Simulation summary

[r2SCAN+rVV10] CrBaS2 (P4/nmm, no. 129), (100)-oriented surface, film 11.4 angstroms in thickness: computed band gap = 0.00 eV